Simulation summary

| Formula | Space group | Case | Functional | Remark | ¹¹⁵In isotropic hyperfine constant [MHz] | Axial hyperfine parameter b for indium-115 (with A∥ = a + 2b) [MHz] |
|---|---|---|---|---|---|---|
| c-In<sub>2</sub>O<sub>3</sub> | - | Zn<sub>In</sub>, charge 0, spin 1/2, on the In site with 6 O at a mean 2.19 Å, about C2 symmetry, nucleus: In with 6 O at 2.17 to 2.22 Å, 2.22 Å from the atom with the most spin, mean of 2 alike | PBEsol on HSE06 geometries | a lower, rearranged state exists; the isotropic part lacks core polarization | -61.6 | -0.50 |
| ZnGaInO<sub>4</sub> | P2/m | Hf<sub>In</sub>-Vac<sub>In</sub>, Ga and Zn ordered in rows, charge -1, spin 1/2, on the In site with 6 O at a mean 2.19 Å and the In site with 6 O at a mean 2.19 Å, about C1 symmetry, nucleus: In with 6 O at 2.14 to 2.22 Å, 5.07 Å from the atom with the most spin | r2SCAN on HSE06 geometries | the isotropic part lacks core polarization | -6.13 | 0.26 |
| cubic InP | F-43m | Vac<sub>In</sub>-Vac<sub>P</sub>, charge +1, spin 1/2, about Cs symmetry, nucleus: In with 4 P at 2.52 to 2.62 Å, 6.36 Å from the atom with the most spin, mean of 2 alike | DD-PBE0 on HSE06 geometries | the isotropic part lacks core polarization | 35.0 | 4.85 |